Simulation summary

NdBrF$_2$ (No. 11) by r2SCAN+rVV10 => mass per unit volume 5.88 g/cm³, energy above the lowest-energy combination of other phases 30 meV atom⁻¹
HgSn$_2$As$_2$ (No. 166) by r2SCAN+rVV10 => mass per unit volume 7.70 g/cm³, energy above the lowest-energy combination of other phases 93 meV atom⁻¹, cohesion energy 2.74 eV atom⁻¹, electronic density of states at the Fermi level N(E$_F$) 0.29 per eV per atom
NiAs-type PtSn by GGA-PBEsol => mass per unit volume 13.01 g/cm³, energy above the lowest-energy combination of other phases -77 meV atom⁻¹, electronic density of states at the Fermi level N(E$_F$) 0.36 per eV per atom; vs observed: density 13.18 g/cm³ (niggliite, nickeline group)
MoSiB (Cmcm) by r2SCAN meta-GGA => mass per unit volume 6.83 g/cm³, energy above the lowest-energy combination of other phases 164 meV atom⁻¹, cohesion energy 5.78 eV atom⁻¹, electronic density of states at the Fermi level N(E$_F$) 0.39 per eV per atom
AgGaO2 (Pna21) by r2SCAN meta-GGA => mass per unit volume 6.39 g/cm³, energy above the lowest-energy combination of other phases 89 meV atom⁻¹, cohesion energy 4.18 eV atom⁻¹
MgHgTe2 (R3m) by r2SCAN meta-GGA => mass per unit volume 5.77 g/cm³, energy above the lowest-energy combination of other phases 11 meV atom⁻¹, cohesion energy 2.30 eV atom⁻¹
Ca$_5$CdO$_6$ (No. 12) by r2SCAN meta-GGA => mass per unit volume 4.16 g/cm³, energy above the lowest-energy combination of other phases 0 meV atom⁻¹, cohesion energy 5.27 eV atom⁻¹
Li2PbGeS4 (I-42m) by r2SCAN meta-GGA => mass per unit volume 4.18 g/cm³, energy above the lowest-energy combination of other phases -15 meV atom⁻¹, cohesion energy 3.65 eV atom⁻¹; vs observed: density 4.244 g/cm³ (tetragonal, 173 K, calculated from X-ray cell)
EuGd$_2$BeO$_5$ (No. 62) by r2SCAN meta-GGA => mass per unit volume 8.47 g/cm³, energy above the lowest-energy combination of other phases 105 meV atom⁻¹, cohesion energy 6.45 eV atom⁻¹
PbSnS$_2$ (No. 26) by vdW-DF3-opt2 => mass per unit volume 6.42 g/cm³, energy above the lowest-energy combination of other phases 11 meV atom⁻¹; vs observed: PbSnS2 (teallite, Pnma): density 6.36 g/cm³ (measured on mineral)
NaLaOsH$_6$ (No. 216) by r2SCAN meta-GGA => mass per unit volume 6.05 g/cm³, energy above the lowest-energy combination of other phases -113 meV atom⁻¹, cohesion energy 3.61 eV atom⁻¹
La$_3$Cr$_2$N$_6$ (No. 139) by r2SCAN+rVV10 => mass per unit volume 6.82 g/cm³, energy above the lowest-energy combination of other phases 109 meV atom⁻¹, cohesion energy 5.71 eV atom⁻¹, electronic density of states at the Fermi level N(E$_F$) 0.36 per eV per atom
Zr$_{24}$W$_7$N$_{48}$Se (No. 8) by r2SCAN meta-GGA => mass per unit volume 7.04 g/cm³, energy above the lowest-energy combination of other phases 52 meV atom⁻¹, cohesion energy 6.66 eV atom⁻¹
AuSi (Pnma) by r2SCAN+rVV10 => mass per unit volume 10.08 g/cm³, energy above the lowest-energy combination of other phases 140 meV atom⁻¹, cohesion energy 4.18 eV atom⁻¹, electronic density of states at the Fermi level N(E$_F$) 0.44 per eV per atom
ordered Li$_2$Mg$_{0.5}$Hg$_{0.5}$ (No. 11) by r2SCAN meta-GGA => mass per unit volume 3.85 g/cm³, energy above the lowest-energy combination of other phases 13 meV atom⁻¹, cohesion energy 1.61 eV atom⁻¹, electronic density of states at the Fermi level N(E$_F$) 0.43 per eV per atom
Ag₂MgSiTe₄ (I4̄) by r2SCAN meta-GGA => mass per unit volume 5.17 g/cm³, energy above the lowest-energy combination of other phases 5 meV atom⁻¹, cohesion energy 2.99 eV atom⁻¹